rev-vdW-DF2 gives TiSnNbSe6 (space group Cm) (remark: doubtful: it includes the strain energy of another functional's geometry) an E_f of -0.71 eV atom⁻¹. DFT-PBEsol predicts that SnSiGe2 (space group R3m) has an E_f of 0.08 eV atom⁻¹. DFT-PBE predicts that TaSbSe₅ (space group #6) has an E_f of -0.28 eV atom⁻¹. rev-vdW-DF2 predicts that Sn₂Zr₂SSe₇ (space group #156) has an E_f of -0.89 eV atom⁻¹. PBE+D3(BJ) gives NaSbTe₂ (space group #123) an E_f of -0.36 eV atom⁻¹. DFT-PBEsol predicts that ordered In₀.₇₅Ga₀.₂₅P (space group #160) has an E_f of -0.23 eV atom⁻¹. PET-OMat-S+D3(BJ) (machine-learned potential) predicts that MnHg₂S₃ (space group #119) has an E_f of -0.35 eV atom⁻¹. DFT-PBE predicts that ordered Cd₀.₂₅Zn₀.₇₅S (space group #215) has an E_f of -0.75 eV atom⁻¹.